Simulation summary

## EuIr2Ge2 (I4/mmm)
r2SCAN results
permittivity at 633 nm (ε1): 2.7
permittivity at 633 nm (ε2): 14

## Ca<sub>2</sub>Ni<sub>3</sub>PdGe<sub>4</sub> (#115)
r2SCAN results
unscreened plasma energy of free electrons: 4.92 eV
least unscreened plasma energy over polarisations: 3.64 eV
lowest plasmon: 15.63 eV
plasmonic quality −ε1/ε2 at 633 nm: 0.77
sunlight absorbed by an opaque piece: 35 %
daylight through a 10 nm film: 40 %

## CsTl<sub>2</sub>BS<sub>3</sub> (#11)
r2SCAN with spin–orbit coupling results
valence spin splitting: 0.00 meV
valence spin splitting coefficient α: 0.00 eV Å
conduction spin splitting: 0.00 meV
conduction spin splitting coefficient α: 0.00 eV Å

## BaPtIn<sub>4</sub> (#63)
r2SCAN results
electrons per atom (filled shells, In 5p): 2.1
band centre from the Fermi level (filled shells, In 5p): -2.80 eV

## Ba<sub>4</sub>LaMg<sub>5</sub> (#123)
r2SCAN results
formation energy: -0.1 eV/atom

## LaBr<sub>3</sub> (#63)
r2SCAN+rVV10 results
mean Bader charge (La): 2.01 e
mean Bader charge (Br): -0.67 e

## CaAgScSe3 (P21/m)
r2SCAN results
energy above hull: 50 meV/atom
cohesive energy: 4.34 eV/atom
density: 5.17 g/cm³

## Zr3Zn2In (P4/mmm)
r2SCAN results
electrons per atom (filled shells, Zr 4d): 3.4
band centre from the Fermi level (filled shells, Zr 4d): -1.62 eV
electrons per atom (filled shells, Zn 3d): 9.9
band centre from the Fermi level (filled shells, Zn 3d): -7.20 eV
electrons per atom (filled shells, In 5s): 1.1
band centre from the Fermi level (filled shells, In 5s): -6.23 eV

## Sr<sub>3</sub>Zn<sub>8</sub>Al<sub>3</sub> (#71)
r2SCAN results
reflectance (450 nm): 68 %
reflectance (550 nm): 67 %
reflectance (633 nm): 68 %
reflectance (650 nm): 68 %

## Zr4AgC3 (P63/mmc)
r2SCAN results
absorption of a small sphere in water (400 to 700 nm): 16 μm²/μm³
absorption of a small sphere in water (700 to 1350 nm): 6.1 μm²/μm³

## CaCu2Al2 (I4/mmm)
r2SCAN results
electrons per atom (filled shells, Cu 3d): 9.7
band centre from the Fermi level (filled shells, Cu 3d): -3.49 eV
electrons per atom (filled shells, Al 3p): 2.7
band centre from the Fermi level (filled shells, Al 3p): -2.58 eV

## La2RhAu3Zn4 (P-4m2)
r2SCAN results
electrons per atom (filled shells, Au 5d): 9.7
band centre from the Fermi level (filled shells, Au 5d): -5.12 eV
electrons per atom (filled shells, Zn 3d): 10
band centre from the Fermi level (filled shells, Zn 3d): -7.47 eV

## Ca<sub>2</sub>Ni<sub>6</sub>As<sub>5</sub> (#139)
r2SCAN results
plasma frequency: 3.97 eV
rms Fermi velocity: 3.91 ×10⁵ m/s
resistivity times mean free path: 13.0 ×10⁻¹⁶ Ω m²
lowest plasma frequency: 2.92 eV
highest plasma frequency: 4.40 eV
resistivity times mean free path along best axis: 10.7 ×10⁻¹⁶ Ω m²

## C<sub>8</sub>H<sub>24</sub>Cl<sub>4</sub>N<sub>2</sub>Pd (#136)
r2SCAN+rVV10 results
field gradient Vzz (N): -0.018 ×10²¹ V/m²
field gradient's asymmetry (N): 0.00
quadrupole coupling size (N): 0.0091 MHz
highest NQR line (N): 0.0068 MHz
field gradient Vzz (C): 4.15 ×10²¹ V/m²
field gradient's asymmetry (C): 0.04

## K2ZnPH (P21/m)
r2SCAN results
mean electron effective mass: 0.57 m_e

## Cu<sub>2</sub>NiSe<sub>3</sub> (#9)
r2SCAN results
calculated band gap: 0.0 eV